Computed values

Crystal, Space group, Theory, Result
Ag2BeGeS4, No. 82, r²SCAN, elastic modulus c16 -0.2 GPa
Ag3SF, No. 146, r²SCAN, elastic modulus c11 65.1 GPa; elastic modulus c12 42.0 GPa; elastic modulus c13 42.4 GPa; elastic modulus c33 58.4 GPa; elastic modulus c44 12.1 GPa; elastic modulus c14 4.9 GPa
LiBaAs, P-6m2, r2SCAN+rVV10 and r2SCAN, elastic modulus c11 80.5 GPa; elastic modulus c12 21.8 GPa; elastic modulus c13 13.5 GPa; elastic modulus c33 85.2 GPa; elastic modulus c44 19.2 GPa
Ag2BeSnSe4, No. 82, r2SCAN+rVV10 and r2SCAN, elastic modulus c16 -0.6 GPa
ScAl7N8, No. 8, r²SCAN, elastic modulus c46 3.3 GPa
LaYO3, No. 5, r²SCAN, elastic modulus c46 0.3 GPa
Lu3Y13O24, No. 5, r²SCAN, elastic modulus c46 -0.4 GPa
Ge2ON2, No. 36, r²SCAN, elastic modulus c44 105 GPa; elastic modulus c55 36.8 GPa; elastic modulus c66 47.2 GPa
BaGa4Se7, Pc, r2SCAN+rVV10 and r2SCAN, elastic modulus c46 0.1 GPa
NaBe4SbO7, P63mc, r²SCAN, elastic modulus c11 378 GPa; elastic modulus c12 117 GPa; elastic modulus c13 102 GPa; elastic modulus c33 393 GPa; elastic modulus c44 115 GPa
Se, No. 20, r2SCAN+rVV10 and r2SCAN, elastic modulus c11 40.2 GPa; elastic modulus c12 2.8 GPa; elastic modulus c13 -0.3 GPa; elastic modulus c22 18.8 GPa; elastic modulus c23 17.9 GPa; elastic modulus c33 25.8 GPa
Ca4HoO(BO3)3, Cm, r²SCAN, elastic modulus c46 5.5 GPa